DFT results

coincidence interface of RuAl(110) with Ti(0001), 10:18 interface supercell, azimuthal rotation 5.3°, misfit strain of -2.2% and -4.2% taken up by Ti | RPBE (remark: not checked against measurements; an idealized interface; the partner is strained, as a thick film wouldn't be) | work of cleaving inside the RuAl, leaving its interfacial layer attached 3.54 J/m²